Computed values

formula, space group, case, theory, remark, result, observed
Li6F5Br, "P2/m, no. 10", at 6 gigapascals, PBE, doubtful, hole effective mass (harmonic mean over directions) 0.552 m₀, -
BeHgZn2Te4, "C2, no. 5", +1.6% biaxial strain parallel to (001), PBE+D3(BJ), doubtful: the cell isn't fully relaxed, hole effective mass (harmonic mean over directions) 0.188 m₀; elastic strain energy 4.473 meV atom⁻¹; ⟨σ_∥⟩ (tension positive) 1.331 GPa, -
lonsdaleite silicon, -, +1.5% biaxial strain parallel to (0001), PBEsol, doubtful: the gap is so narrow that the bands may be inverted, hole effective mass (harmonic mean over directions) 0.256 m₀, unstrained Si (phase not stated): hole mass 0.16 m_e (smallest effective mass)
ordered Ba0.75Sr0.25O, "Pm-3m, no. 221", uniaxial strain ε = +1.5% along [001], optB88-vdW, -, hole effective mass (harmonic mean over directions) 0.941 m₀; elastic strain energy 1.881 meV atom⁻¹; uniaxial stress (tension positive) 1.865 GPa, -
In4Se3S, P3m1, -, r²SCAN+rVV10, -, hole effective mass (harmonic mean over directions) 0.216 m₀, -
Zn4SnSiO8, F-43m, -, PBE, doubtful, hole effective mass (harmonic mean over directions) 2.295 m₀, -
ordered ZnSe0.6Te0.4, "Imm2, no. 44", uniaxial strain ε = +2% along [001], PBE+D3(BJ), -, hole effective mass (harmonic mean over directions) 0.378 m₀; elastic strain energy 1.430 meV atom⁻¹; uniaxial stress (tension positive) 0.881 GPa, -
rhombohedral barium titanate, -, -3% biaxial strain parallel to (0001), GLLB-SC, doubtful: the result may have an error that comes from the set-up or the analysis, hole effective mass (harmonic mean over directions) 1.282 m₀, -
Al3P2As, "Pmm2, no. 25", -, PBEsol, -, hole effective mass (harmonic mean over directions) 0.413 m₀, -
ordered MgPbSe0.5Te1.5, "Fmm2, no. 42", -, r2SCAN, doubtful, hole effective mass (harmonic mean over directions) 0.445 m₀, -
AcCl3 (actinium chloride), "P63/m, no. 176", constrained to the AcBr3 lattice, r2SCAN, -, hole effective mass (harmonic mean over directions) 1.911 m₀, -
K3Cu3As2, R-3m, -3% biaxial strain in the (0001) plane, PBE, -, hole effective mass (harmonic mean over directions) 0.733 m₀; elastic strain energy 6.646 meV atom⁻¹; ⟨σ_∥⟩ (tension positive) -1.399 GPa, -
InAl2F9, P4/mmm, at 6 GPa, LDA, -, hole effective mass (harmonic mean over directions) 2.676 m₀, -
ScInGa2O6, "P-3m1, no. 164", -, PBEsol, -, hole effective mass (harmonic mean over directions) 2.190 m₀, -
LuOBiS2, P4/nmm, on the lattice of LaOBiS2, PBE, -, hole effective mass (harmonic mean over directions) 0.272 m₀, -
Mg2Zn3O5, R3m, at 3 GPa, PBEsol, -, hole effective mass (harmonic mean over directions) 0.806 m₀, -
In3Al2GaSe4Te2, -, "2D sheet, uniaxially strained by +0.75% along a shortest lattice vector", PBE+D4, -, hole effective mass (harmonic mean over directions) 0.282 m₀, -
ordered In0.5Al0.5P, "P3m1, no. 156", -, PBEsol, -, hole effective mass (harmonic mean over directions) 0.298 m₀, -
Sn3N4 (tin nitride), "P31c, no. 159", -, PBE, doubtful, hole effective mass (harmonic mean over directions) 1.534 m₀, -
Ge2ScSbTe5, "Cm, no. 8", -, PBE, doubtful: the gap is so narrow that the bands may be inverted, hole effective mass (harmonic mean over directions) 0.220 m₀, -
Sc3InGa2N6, "C2, no. 5", constrained to the Sc3InAl2N6 lattice, LDA, -, hole effective mass (harmonic mean over directions) 0.572 m₀, -
cubic barium stannate, -, -, revPBE, doubtful, hole effective mass (harmonic mean over directions) 1.040 m₀, -
ordered Ga0.5Al0.5N, "Pmn21, no. 31", uniaxial strain ε = -1.2% along [100], WC, -, hole effective mass (harmonic mean over directions) 0.567 m₀, -
MgGeO3, P4mm, -, PBE+D3(BJ), doubtful, hole effective mass (harmonic mean over directions) 1.171 m₀, -
K2AgNbS4, "Fddd, no. 70", -, r²SCAN+rVV10, -, hole effective mass (harmonic mean over directions) 1.433 m₀, -
tetragonal hafnium oxide, -, -, GLLB-SC, doubtful, hole effective mass (harmonic mean over directions) 1.298 m₀, -
ordered Ge0.5Si0.5O2, "P21/c, no. 14", -, PBEsol, -, hole effective mass (harmonic mean over directions) 1.254 m₀, -
InGa2Sb3, "I-4m2, no. 119", -, r²SCAN+D3(BJ), doubtful: the gap is so narrow that the bands may be inverted, hole effective mass (harmonic mean over directions) 0.042 m₀, -
Sn3As4, "P-43m, no. 215", -, LDA, -, hole effective mass (harmonic mean over directions) 0.372 m₀; modulus of rigidity (Hill average) 24.54 GPa; E_VRH 62.56 GPa; stiffness matrix element C11 68.36 GPa; stiffness matrix element C12 35.27 GPa, -
ZrTi2GeO8, P2, +1.5% uniaxial strain along [010], PBEsol, doubtful, hole effective mass (harmonic mean over directions) 3.613 m₀, -
BaAl2ZrO6, "R32, no. 155", -, PBEsol, -, hole effective mass (harmonic mean over directions) 1.034 m₀, -
ordered Sc0.6Al0.4N, "R-3m, no. 166", +0.8% biaxial strain parallel to (0001), PBE, -, hole effective mass (harmonic mean over directions) 0.446 m₀; elastic strain energy 2.001 meV atom⁻¹; ⟨σ_∥⟩ (tension positive) 4.050 GPa, -